- Sr$_{2}$TiTaO$_{6}$ in P$\bar{1}$: r²SCAN+U volume per atom 13 Å^3/atom
- Ta2VN3 in P-62m: DFT-r2SCAN volume per atom 10 Å^3/atom
- MgRhF$_{6}$ in R$\bar{3}$: DFT-HSE06 calculated E$_{g}$ 2.2 eV
- CdCl2-type MnCl$_{2}$: r²SCANh band gap calculated with the r2SCANh hybrid functional 4.24 eV, E$_{g}$,dir − E$_{g}$ (r2SCANh) 0.89 eV
- NaFeO$_{3}$ in R$\bar{3}$: DFT-PBEsol maximum on-site magnetic moment 1.98 μ_B, magnetic polarization J 0.00 T, lowest energy among non-FM spin configurations, referenced to FM -178 meV per magnetic atom
- Cs4CoO2F3 in P4/nmm: DFT-r2SCAN volume per atom 23 Å^3/atom
- Cu$_{2}$O$_{3}$ in R$\bar{3}$c: DFT-r2SCAN magnetization M 0.0 Bohr magnetons per atom
- Ba3Cu2Cd4Ge6 in I4/mmm: DFT-r2SCAN ΔH$_{f}$ -0.4 eV per atom
- cesium zinc scandium telluride CsZn3ScTe5 in R3m, #160: DFT-r2SCAN volume per atom 32 Å^3/atom
- Re2TcC in P-3m1: DFT-PBE calculated E$_{g}$ 0.0 eV
- Ti$_{2}$Cd$_{4}$O in P$\bar{3}$m1: DFT-r2SCAN bulk modulus 93 GPa
- V5S4 in I4/m: DFT-r2SCAN (remark: the magnetic order is undecided) maximum on-site magnetic moment 0.05 μ_B, magnetic polarization J 0.02 T, magnitude of the spin polarization at the Fermi level 7 %
- Rh2IrPt in R3m: DFT-r2SCAN ΔH$_{f}$ 0.0 eV per atom
- Li2GeO3 in Cc: DFT-r2SCAN crystallographic density D$_{x}$ 3.54 g/cm³, cohesive energy per atom 4.69 eV per atom; vs experiment: Li2GeO3 (Cmc21): density = 3.5 g/cm³ (single crystal, 293 K, ultrasonic velocity)
- CsBO2 in Fd-3m: DFT-HSE06 calculated minimum direct energy gap 7.86 eV, crystallographic density D$_{x}$ 6.23 g/cm³, energy above the convex hull of competing phases 595 meV atom⁻¹; vs experiment: CsBO2 (cubic): density = 3.7 g/cm³ (approximate)
- K$_{3}$TlO$_{3}$ in C2/m: DFT-r2SCAN first-stage gravimetric O$_{2}$ release capacity 2.2 %